Simulation summary

Within r2SCAN+rVV10 in VASP, tBuNH2 adsorbed on fluorinated monoclinic HfO2(-111), with 18.3 F per nm² (molecular adsorption, coverage 0.76 nm⁻²) (remark: not checked against measurements; the surface is metastable, as it has a lower form; a bond of the surface opens) is found to have an adsorbate binding energy Eb (more negative = stronger binding) of -1.60 eV.
Within RPA+rSE@PBEsol//r2SCAN+rVV10, HfCl₄ on an amorphous Al₂O₃ film surface with [OH] = 7.2 nm⁻² (molecular adsorption, coverage 0.90 nm⁻²) (remark: not checked against measurements; one small patch, and a learned potential made the glass; the surface is metastable, as it has a lower form; a bond of the surface opens) is found to have an adsorbate binding energy Eb (more negative = stronger binding) of -2.69 eV.
Within RPBE//rev-vdW-DF2, adsorbed CH₂C(OH)CHCO on Rh(111) (remark: the same calculation in rev-vdW-DF2 missed its lab check) is found to have an adsorption energy ΔE_ads (exothermic negative) of -1.31 eV and an energy of formation from CH₄(g), H₂O(g) and H₂(g) of 6.19 eV.
N₂ adsorbed on the (110) facet of tetragonal-phase MoSi₂ terminated by molybdenum and silicon was studied in rev-vdW-DF2 (remark: this method missed its lab check), where its adsorption energy ΔE_ads (exothermic negative) equals -1.01 eV and its ΔE_form (ref. NH₃(g) and H₂(g)) equals 0.68 eV.
HN(CH₃)₂ on the Al-terminated (110) surface of Al₃Ti was studied in rev-vdW-DF2 (remark: this method missed its lab check), where its adsorption energy ΔE_ads (exothermic negative) equals -1.14 eV and its energy of formation from CH₄(g), NH₃(g) and H₂(g) equals 0.75 eV.
H₂O/GaN(101̄0) with Ga–F capping on every top Ga and N–H capping on every top N (molecular adsorption, coverage 1.01 nm⁻²) was studied in RPBE-D3//r2SCAN+rVV10 (remark: not checked against measurements), where its adsorbate binding energy Eb (more negative = stronger binding) equals -0.61 eV.
Within r2SCAN+rVV10, (3-aminopropyl)triethoxysilane adsorbed on amorphous SiO2 with 2.1 OSiMe3 and 2.1 OH per nm² (molecular adsorption, coverage 0.69 nm⁻²) (remark: not checked against measurements; distant slab atoms move, so it may depend on the cell's size; one small patch, and a learned potential made the glass; the surface is metastable, as it has a lower form) is found to have an adsorbate binding energy Eb (more negative = stronger binding) of -1.29 eV.
Within rev-vdW-DF2, OH on O-terminated TiN(111), with 1 ML O in the next-layer N sites and 1/3 of the O atoms capped by H (molecular adsorption, coverage 1.08 nm⁻²) (remark: not checked against measurements; an idealized termination; at best metastable, as a reacted form is lower in r2SCAN+rVV10; a bond of the surface opens) is found to have an adsorbate binding energy Eb (more negative = stronger binding) of -3.09 eV.
Within optB88-vdW//rev-vdW-DF2, AlCl2F adsorbed on Al-terminated Al3Ta(110) (remark: the same calculation in rev-vdW-DF2 missed its lab check) is found to have an adsorption energy ΔE_ads (exothermic negative) of -2.39 eV and a formation energy referenced to solid Al and gas-phase HCl, HF and H₂ of -5.94 eV.
Within ωB97M-V//r2SCAN+rVV10, BCl₃ adsorbed on Si(100)-(2×1) with one NH₂ and one H per dimer, all NH₂ on the same side of the row (molecular adsorption, coverage 0.85 nm⁻²) (remark: not checked against measurements) is found to have an adsorbate binding energy Eb (more negative = stronger binding) of -1.69 eV.
GaEt3 adsorbed on a free monolayer of MoS2, with one top S in 16 missing (molecular adsorption, coverage 0.72 nm⁻²) was studied in ωB97M-V//r2SCAN+rVV10 (remark: not checked against measurements), where its adsorbate binding energy Eb (more negative = stronger binding) equals -0.91 eV.
tricarbonyl(1,3-cyclohexadiene)ruthenium adsorbed on β-Si3N4(0001) with 6.0 NH2 and 6.0 NH per nm² (molecular adsorption, coverage 0.67 nm⁻²) was studied in r2SCAN+rVV10 (remark: not checked against measurements), where its adsorbate binding energy Eb (more negative = stronger binding) equals -0.62 eV.